Calculated properties

Crystal, Space group, Theory, Permittivity at 633 nm (ε1), Permittivity at 633 nm (ε2)
NiZn, "C2/m, no. 12", r2SCAN, -4.9, 15
CoRh2Ir, "I-4m2, no. 119", r2SCAN, -27, 47
SrZn3In9, "C2/m, no. 12", r2SCAN, -35, 26
AuMo6Se6, C2/m, r2SCAN+rVV10, 20, 9.4
Sr2Ni2Cu15, "R-3m, no. 166", r2SCAN, -10, 16
DyAl3, "P6_3/mmc, no. 194", r2SCAN, 0.90, 30
Ni7InGe2, "I4/mmm, no. 139", r2SCAN, -8.1, 17
GdCu2Si2, "I4/mmm, no. 139", r2SCAN, 2.3, 18
Mg3Pd2Hg3, P-62m, r2SCAN, -22, 15
In5Ga6, "C2/m, no. 12", r2SCAN, -42, 26
Y4Rh7Bi6, "Im-3m, no. 229", r2SCAN, 1.4, 18
La4SiTe2S, "P2/m, no. 10", r2SCAN+rVV10, 4.2, 5.7
Pt9ZnGa2, "P4/mmm, no. 123", r2SCAN, 13, 35
La2Mg4RuCu, Amm2, r2SCAN, -5.0, 19
K4Pa3SnO12, "Im-3m, no. 229", r2SCAN, 2.9, 0.44
Sc2MgGaC, P4/mmm, r2SCAN, 1.3, 13
Mg3Hf2In3, "Pmmm, no. 47", r2SCAN, 2.9, 25
Sr2Pd5As2, "P4/mmm, no. 123", r2SCAN, 1.3, 11
ScPtAuIn, "F-43m, no. 216", r2SCAN, -8.2, 6.3
Ba2Sn3, "Cmce, no. 64", r2SCAN, 0.47, 18
Sr2Ni3CuSn4, "P-4m2, no. 115", r2SCAN, -4.9, 9.8
CaMg3, Cmcm, r2SCAN, -17, 7.9
La3Pt2Cu4, "C2/m, no. 12", r2SCAN, -0.30, 9.7
GdRh2, "Fd-3m, no. 227", r2SCAN, -16, 28